Calculated properties

## MoNTa in P4/nmm
r2SCAN results
rigidity modulus: 183 GPa
modulus of elasticity: 462 GPa
Poisson's ratio σ: 0.26
density ρ: 13.1 g/cm³
bulk modulus: 323 GPa
universal anisotropy factor A$_U$: 0.20

## Os$_2$Si$_3$ in Pbcn
r2SCAN results
Os 5d orbital occupancy per atom: 7.3
occupied Os 5d band centre relative to the VBM: -3.11 eV
Si 3p orbital occupancy per atom: 2.6
occupied Si 3p band centre relative to the VBM: -4.41 eV

## FeCm4OS6 in P63mc
r2SCAN results
effective density of states in the valence band at room temperature: 4.2e+20 per cm³
energy offset ΔE to the next same-spin valence band: 0.00 eV
splitting between the highest spin-up and highest spin-down valence states: 0.48 eV

## F$_4$V in Pbam
r²SCAN+U+rVV10 results
electron mass parallel to the c-axis: 14 m₀
electron effective mass m$_e$* along the a direction: 30 m₀